First-principles data

With r2SCAN, we obtain for tetragonal La2ScRh3Ge4 (No. 115) an ε2 at 3 eV excluding the intraband (Drude) term of 10 and an ε2 at 5 eV excluding the intraband (Drude) term of 7.8. Calculations on Sc5Ni2Pd (I4/mcm) with r2SCAN yield an ε2 at 0.5 eV excluding the intraband (Drude) term of 88, an ε2 at 0.75 eV excluding the intraband (Drude) term of 57, an ε2 at 1 eV excluding the intraband (Drude) term of 44, an ε2 at 1.25 eV excluding the intraband (Drude) term of 34, an ε2 at 1.5 eV excluding the intraband (Drude) term of 23 and an ε2 at 2 eV excluding the intraband (Drude) term of 15.